Calculated properties

| Compound | Case | Method | Remark | Result |
|---|---|---|---|---|
| zero-bias MIM junction of FE HfO2(111) (Pca2_1) with Ru(0001) on both sides | 6 cation planes thick, hcp Ru strained to fit the film, abrupt single-domain model, polarization counted from cubic fluorite, with 1/2 O removed and 1/2 N added for each outermost cation at its top interface, polarized away from the top interface, at the interface that the polarization points toward | r2SCAN+rVV10 | not checked against measurements | distance from the film's outermost cations to the electrode's first plane 2.79 Å; buckling of the electrode's first plane 0.17 Å; Bader charge of the nearer half of the electrode -0.84 e/nm²; mean Bader charge of the film's outermost O -1.27 e; greatest height of the film's O beyond its outermost cations 0.78 Å |
| a shorted capacitor of wurtzite Ga0.67Sc0.33N (0001) between Ta-ended TaC(111) electrodes | 8 cation planes thick, ordered alloy with zigzag chains of the rarer cation, rock-salt TaC strained to fit the film, abrupt single-domain model, at the interface that the polarization points toward | r2SCAN+rVV10 | not checked against measurements | distance from the film's outermost cations to the electrode's first plane 2.20 Å; buckling of the electrode's first plane 0.08 Å; Bader charge of the nearer half of the electrode 2.85 e/nm²; mean Bader charge of the film's outermost N -1.69 e; greatest height of the film's N beyond its outermost cations -0.45 Å |
| wurtzite-type Al0.67Sc0.33N(0001) capacitor with Ti-terminated TiN(111) electrodes at zero bias | 8 cation planes thick, ordered alloy with zigzag chains of the rarer cation, rock-salt TiN strained to fit the film, abrupt single-domain model, with Ru in place of the metal of the electrode's first plane at its top interface, polarized toward the top interface, at the interface that the polarization points away from | r2SCAN+rVV10 | not checked against measurements; the electrode is strained by up to 5.6% | distance from the film's outermost cations to the electrode's first plane 2.46 Å; buckling of the electrode's first plane 0.08 Å; Bader charge of the nearer half of the electrode 5.73 e/nm²; mean Bader charge of the film's outermost N -2.18 e; greatest height of the film's N beyond its outermost cations 0.87 Å |
| a shorted capacitor of polar (Pca21) Hf0.5Zr0.5O2 (001) between O-ended RuO2(100) electrodes | 8 cation planes thick, ordered alloy, rutile RuO2 strained to fit the film, abrupt single-domain model, polarization counted from cubic fluorite, with 1/2 O removed for each outermost cation at its top interface, polarized away from the top interface, at the interface that the polarization points toward | r2SCAN+rVV10 | not checked against measurements; the film reconstructed here | distance from the film's outermost cations to the electrode's first plane 1.44 Å; buckling of the electrode's first plane 0.58 Å; Bader charge of the nearer half of the electrode -2.71 e/nm²; mean Bader charge of the film's outermost O -1.16 e; greatest height of the film's O beyond its outermost cations 1.21 Å |